Simulation summary

| Formula | System | Theory | Remark | Surface segregation energy, substitutional solute in bulk Mo to the Mo fracture surface, negative if bound [eV] |
|---|---|---|---|---|
| Sn impurity at the coincidence interface of (110)-oriented Mo and (0001)-oriented Ru | areal solute density 1/1.05 nm⁻², commensurate 15:16 surface cells, θ = 24.7°, ε(Ru) = 3%, 0.9% | r2SCAN meta-GGA | not checked against measurements; an idealized interface, with no sites tried inside the Ru | -2.40 |